| Compound | Space group | System | Method | Remark | Result |
|---|---|---|---|---|---|
| CoNi2Pt | I4/mmm, #139 | (100) slab, 3.6 Å thick film | r²SCAN | - | density of states within about 0.2 eV of the Fermi energy 0.994 states/eV per atom; spin polarization near EF -66.09 %; largest single-site spin moment (m_max) 2.193 μ_B |
| In3S2Se2 | C2/m, #12 | - | r²SCAN+SOC | - | density of states within about 0.2 eV of the Fermi energy 0.184 states/eV per atom |
| Ag9Cu | P4/m, #83 | (110) slab, 4.5 Å thick film | SCAN+rVV10 | doubtful: the k-mesh, or the interpolation on it, may be too coarse | density of states within about 0.2 eV of the Fermi energy 0.234 states/eV per atom |
| CaRuB | P4/nmm | (100) surface, 9.9 Å film | mBEEF | - | density of states within about 0.2 eV of the Fermi energy 0.501 states/eV per atom |
| Ag7Al | I4/mmm | (100) surface, 4.0 Å film | EV93 | - | density of states within about 0.2 eV of the Fermi energy 0.343 states/eV per atom |
| CuIr2Nb | - | slab model of the (100) surface, thickness ≈ 8 Å, indexed as {110} in the underlying tetragonal cell | TM | - | density of states within about 0.2 eV of the Fermi energy 0.859 states/eV per atom |
| LaIrIn4 | Pmma | (001) surface, 22.3 Å film | vdW-DF-C09 | - | density of states within about 0.2 eV of the Fermi energy 0.328 states/eV per atom |
| As2PdY2 | P63mc, #186 | (10-10) slab, 14.7 Å thick film | r²SCAN+D3(BJ) | - | density of states within about 0.2 eV of the Fermi energy 0.216 states/eV per atom |
| Ba2CoN2 | C2/m, #12 | (010) slab, 11.2 Å thick film | vdW-DF-cx | - | density of states within about 0.2 eV of the Fermi energy 0.580 states/eV per atom; spin polarization near EF -30.47 %; largest single-site spin moment (m_max) 0.836 μ_B |
| GdPt2Si2 | P4/nmm, #129 | (100) slab, 4.2 Å thick film | HSEsol | - | density of states within about 0.2 eV of the Fermi energy 0.387 states/eV per atom; spin polarization near EF -13.54 %; largest single-site spin moment (m_max) 7.093 μ_B |
| Co2NiSi4Ti2 | P-3m1, #164 | (11-20) slab, 3.8 Å thick film | GGA-PBEsol | - | density of states within about 0.2 eV of the Fermi energy 0.689 states/eV per atom |
| CoTa8 | I4/mmm, #139 | (110) slab, 20.3 Å thick film | optB88-vdW | - | density of states within about 0.2 eV of the Fermi energy 0.945 states/eV per atom |
| C3Cr2Ti2 | C2/m, #12 | (001) slab, 14.4 Å thick film | r²SCAN | doubtful: the cells may be in different spin or electronic states, so their differences needn't come from the stated change | density of states within about 0.2 eV of the Fermi energy 0.399 states/eV per atom |
| LaPdGaAl2 | Imm2 | (100) surface, 8.6 Å film | optB88-vdW | - | density of states within about 0.2 eV of the Fermi energy 0.675 states/eV per atom |
| Mg3PdCu | Cmcm | - | rev-vdW-DF2 | - | density of states within about 0.2 eV of the Fermi energy 0.339 states/eV per atom |
| Cr2N2TiW | P4mm, #99 | (110) slab, 6.2 Å thick film | GGA-PBEsol | - | density of states within about 0.2 eV of the Fermi energy 0.650 states/eV per atom |
| TiRuP | P-62m | (10-10) surface, 21.5 Å film | HSE | - | density of states within about 0.2 eV of the Fermi energy 0.448 states/eV per atom |
| AgCuW | - | slab model of the (100) surface, ~11 Å thick | AM05 | - | density of states within about 0.2 eV of the Fermi energy 0.614 states/eV per atom |
| Sb2ZnZr6 | P-62m, #189 | (10-10) slab, 6.6 Å thick film | BEEF-vdW | - | density of states within about 0.2 eV of the Fermi energy 1.479 states/eV per atom |
| SrAu2P | I-4m2 | - | rVV10 | - | density of states within about 0.2 eV of the Fermi energy 0.481 states/eV per atom; mean Fermi velocity ⟨vF⟩ 4.034 10⁵ m/s |
| SiZr2 | I4/mmm, #139 | (100) slab, 7.7 Å thick film | SG4 | - | density of states within about 0.2 eV of the Fermi energy 1.177 states/eV per atom |
| Mg3La4Sc | P4/mmm | (110) surface, 8.2 Å film | r²SCAN | - | density of states within about 0.2 eV of the Fermi energy 1.195 states/eV per atom |
| IrSiY2 | Amm2, #38 | (010) slab, 10.3 Å thick film | GGA-PBEsol | - | density of states within about 0.2 eV of the Fermi energy 0.856 states/eV per atom |
| Cu3Ga8Pd2 | Cmmm, #65 | (010) slab, 12.3 Å thick film | r²SCAN | doubtful | density of states within about 0.2 eV of the Fermi energy 0.261 states/eV per atom |
| Ni2Si2TaTi | Amm2, #38 | (010) slab, 5.9 Å thick film | HSE | - | density of states within about 0.2 eV of the Fermi energy 0.476 states/eV per atom |
| TaAs | P63/mmc | (11-20) surface, 10.0 Å film | SOGGA | - | density of states within about 0.2 eV of the Fermi energy 0.422 states/eV per atom |
| Co3Ru5 | P3m1, #156 | - | r²SCAN | - | density of states within about 0.2 eV of the Fermi energy 0.937 states/eV per atom; spin polarization near EF -8.80 %; largest single-site spin moment (m_max) 1.931 μ_B |
| AlV3Zn3 | P63/m, #176 | (0001) slab, 10.9 Å thick film | r²SCAN | - | density of states within about 0.2 eV of the Fermi energy 0.696 states/eV per atom |
| Au5Hf | Cmmm, #65 | - | vdW-DF-C09 | - | density of states within about 0.2 eV of the Fermi energy 0.448 states/eV per atom |
| CScSnZr | P63mc, #186 | (11-20) slab, 6.7 Å thick film | r²SCAN | - | density of states within about 0.2 eV of the Fermi energy 0.628 states/eV per atom |
| AsBiCa2 | P4/mmm, #123 | (110) slab, 10.0 Å thick film | r²SCAN+SOC | doubtful | density of states within about 0.2 eV of the Fermi energy 0.711 states/eV per atom |
| AlHf | - | slab model of the (110) surface, ~12 Å thick | r²SCAN+rVV10 | - | density of states within about 0.2 eV of the Fermi energy 0.839 states/eV per atom |